Calculations on hexagonal W2Fe3Si (P6_3/mmc) (spins 120° order) with DFT (LDA) yield a net magnetic moment μ of 0.00 μ_B/atom.

With DFT (PBEsol), we obtain for rhodochrosite (MnCO3) (R-3c) (-1% uniaxial strain along [0001]) a net magnetic moment μ of 0.00 μ_B/atom.

With hybrid DFT (HSE06), we obtain for orthorhombic RuNi3Cu4 (Cmm2) (+2.25% shear strain between [010] and [100]) a net magnetic moment μ of 0.51 μ_B/atom.

Calculations on SnPt2STe4Se (Cm) with rVV10 yield a DOS near EF (about ±0.2 eV) of 0.310 states/eV per atom.

With DFT (PBEsol), we obtain for tetragonal CaRh2Sn7 (I4/mmm) a cell volume per atom of 22.8 Å³ per atom.

With HISS, we obtain for tetragonal Ag2CuIn2 (I4/mmm) (remark: without LO-TO splitting) a highest Γ-point phonon frequency of 164 cm-1.

With DFT (r2SCAN), we obtain for A15 V3Ge (Pm-3n) (+5.4% shear strain between [110] and [001]) a DOS near EF (about ±0.2 eV) of 1.289 states/eV per atom, a strain energy per atom of 6.005 meV per atom and a shear stress τ of 3.145 GPa.

With DFT (PBEsol), we obtain for tetragonal Pt6AgAu (P4/mmm) a cell volume per atom of 15.4 Å³ per atom.

With GW (G0W0 from r²SCAN), we obtain for rhombohedral In3GaSe4 (R3m) (-1% biaxial strain in the (0001) plane) a calculated energy band gap of 1.70 eV.

With vdW-DF3-opt1, we obtain for tetragonal Ru3Ir2NiAl2 (P4/mmm) a DOS near EF (about ±0.2 eV) of 0.706 states/eV per atom.

With DFT (PBEsol), we obtain for trigonal CsKTeF6 (P312) (+3.6% shear strain between [0001] and [11-20]) a median of the optical transition energies of 8.439 eV, a strain energy per atom of 0.707 meV per atom and a shear stress τ of 0.261 GPa.

Calculations on cubic In2BiSe (Fd-3m) with rev-vdW-DF2 (remark: doubtful: it includes the strain energy of another functional's geometry) yield a relative energy vs. C2/m ordering of 36.23 meV per atom.

Calculations on Pt6CoSi7 (P4/mmm) with MACE-MPA-0 (machine-learned potential) (remark: doubtful: it relaxed to a cell whose proportions differ from the given one's by over 8%; without LO-TO splitting) yield a highest Γ-point phonon frequency of 332 cm-1.

With DFT (r2SCAN), we obtain for monoclinic NbAu6Ag (C2/m) (-2.4% uniaxial strain along [001]) a DOS near EF (about ±0.2 eV) of 0.428 states/eV per atom, a strain energy per atom of 2.066 meV per atom and an axial stress under uniaxial loading (tensile positive) of -1.511 GPa.

Calculations on NiPt (P2/m) (+2% uniaxial strain along [001]) with DFT (r2SCAN) yield a net magnetic moment μ of 0.57 μ_B/atom. Measurements on unstrained NiPt (disordered, Fm-3m) find a saturation moment per atom of 0.25 μB (disordered, vibrating sample magnetometer).

With LDA (VWN), we obtain for tetragonal Rb2CaMgSb2 (P-4m2) (on the lattice of Rb2CaMgBi2) (remark: doubtful) a directional harmonic mean hole mass ⟨1/mh*⟩⁻¹ of 0.845 m_0.

With r²SCAN+D3(BJ), we obtain for monoclinic HfSn2S4Se2 (C2/m) an average electron effective mass of 0.80 m_0.

With SevenNet-0 (machine-learned potential), we obtain for tetragonal HfZrIr2Co2In2 (P-4m2) (-1.6% biaxial strain in the (001) plane) a cell volume per atom of 16.6 Å³ per atom.

Calculations on tetragonal Cd2GeO4 (I-42d) with DFT (PBEsol) yield an elastic stiffness c13 of 65.32 GPa, an elastic stiffness c33 of 103.7 GPa, an elastic stiffness c44 of 33.38 GPa, a Hill-averaged Poisson ratio of 0.397, an isotropic aggregate VP of 4.121 km s⁻¹ and a speed of sound (shear waves, polycrystal) of 1.705 km s⁻¹.

Calculations on Nb4TaC5 (I4/m) with MS0 (remark: doubtful: it includes the strain energy of another functional's geometry) yield a formation energy of -0.50 eV/atom.

With DFT (PBEsol), we obtain for PbFCl-type NdSF a largest atomic spin magnetic moment of 2.872 Bohr magnetons.

With MS2, we obtain for trigonal HfTaVN3 (P3m1) a DOS near EF (about ±0.2 eV) of 0.565 states/eV per atom.

Calculations on hexagonal Fe2Ni7 (P-62m) (+2.4% biaxial strain in the (10-10) plane) with DFT (PBEsol) yield a DOS near EF (about ±0.2 eV) of 0.953 states/eV per atom, a spin polarisation of the electronic states near the Fermi level of -63.99 %, a largest atomic spin magnetic moment of 2.676 Bohr magnetons, a strain energy per atom of 12.79 meV per atom and an average of the two in-plane principal stresses (tension taken as positive) of 7.595 GPa.

Calculations on tetragonal Sc5CoGa4 (P4/mmm) (-3% biaxial strain in the (001) plane) with PBEsol+SOC yield a net magnetic moment μ of 0.05 μ_B/atom.